First-principles data

- MgK$_2$C$_2$O$_6$ in R$\bar{3}$m, neutral V$_{\mathrm{Mg}}$, 44 atoms per supercell, pure elements as reference: LDA (remark: doubtful: it includes the strain energy of another functional's geometry) E$_{form}$ 8.33 eV
- Ga$_3$Fe$_8$Cr in P$\bar{1}$, intermediate pair configuration: PBEsol (remark: doubtful) near-Fermi-level density of states (DOS, window half-width ≈ 0.4 eV) 0.889 states/eV per atom, spin polarization near the Fermi level -12.38 %, net spin magnetic moment per cell 28.93 μB, maximum local spin moment 2.167 μB, pair binding energy (negative = bound) -0.030 eV
- Zn$_2$PtCo in Fm$\bar{3}$m: r²SCAN atomic volume 12.8 Å³/atom
- Pb$_5$Se$_4$Te in Immm, (010) surface plane, 9.3 Å thick: PET-OMat-S (machine-learned potential) surface formation energy 0.19 J m⁻²
- Co3Pt2NiSi3 in P3m1, (11-20) surface, 3.8 Å film: r²SCAN magnetic moment per atom 0.52 μB per atom
- Mg2Rh3Ge2 in R-3m, (10-11) surface, 7.2 Å film: WC (remark: doubtful) near-Fermi-level density of states (DOS, window half-width ≈ 0.2 eV) 0.612 states/eV per atom
- ScAu4 in I4/m, (001) surface, 8.1 Å film: HSE06 work function 4.30 eV
- Sn$_2$CoZr$_6$ in P$\bar{6}$2m, neutral Zr$_{\mathrm{Sn}}$, 27 atoms per supercell, pure elements as reference: optB86b-vdW (remark: doubtful: it includes the strain energy of another functional's geometry) E$_{form}$ 1.72 eV
- LaRb$_3$Cl$_6$ in C2/m: r2SCAN+D3(BJ)-ATM+SOC calculated minimum direct band gap 5.267 eV
- MgCaSe$_2$ in Amm2: PET-MAD-S 1.6 (machine-learned potential) enthalpy of formation -1.78 eV atom⁻¹
- VPt8 in I4/mmm, (110) surface, 17.6 Å film: PBEsol work function 5.54 eV
- Al$_2$MgSe$_4$ in P$\bar{4}$2m, In$_{\mathrm{Al}}$, on 1 of 8 sublattice sites: PBEsol substitution energy 0.78 eV
- Ni$_4$PtCo$_4$ in I4/mmm: r²SCAN atomic volume 11.2 Å³/atom
- Ni$_2$Y$_7$Te$_2$ in Imm2: PET-OMat-S (machine-learned potential) bulk modulus 59 GPa
- Hf$_4$N in Cmmm: r2SCAN-L (remark: doubtful: it includes the strain energy of another functional's geometry) enthalpy of formation -0.80 eV atom⁻¹
- Re$_2$STe$_3$ in P$\bar{1}$, two-dimensional crystal, number of layers: 2: r2SCAN+D3(BJ) ionization potential (IP) 4.95 eV
- Ni$_2$Co$_5$ in C2/m: r²SCAN a 7.764 Å, unit-cell parameter b 3.534 Å, c-axis length 5.502 Å, density 9.167 g/cc, nearest-neighbor distance averaged over all atoms 2.446 Å, lattice parameter β (conventional cell) 98.62 °
- OsO2Cl2, neutral Os-on-Cl antisite in a sheet, 20-atom cell: PBEsol (remark: doubtful) work function 6.32 eV
- AlCr$_4$W in F$\bar{4}$3m, Co$_{\mathrm{Cr}}$, on 1 of 16 sublattice sites: vdW-DF-C09 near-Fermi-level density of states (DOS, window half-width ≈ 0.4 eV) 0.826 states/eV per atom
- HgMg$_2$O$_3$ in C2/m: rev-vdW-DF2 atomic volume 11.4 Å³/atom
- AgZnAu$_{10}$Sb$_2$ in I4/mmm: PET-MAD-S 1.6 (machine-learned potential) bulk modulus 99 GPa
- Ni$_2$TbB$_2$C in I4/mmm, (100) surface plane, 7.0 Å thick: PBEsol calculated E$_{gap}$ 0.00 eV
- Ca2CdAsSb in Cmc21: PBEsol atomic volume 26.9 Å³/atom
- Pb$_2$SnCd$_3$As$_3$Sb$_3$ in Cm: vdW-DF3-opt1 (remark: doubtful: it includes the strain energy of another functional's geometry) mixing energy relative to CdSnAsSb and CdPbAsSb in the R3m structure -0.709 meV per atom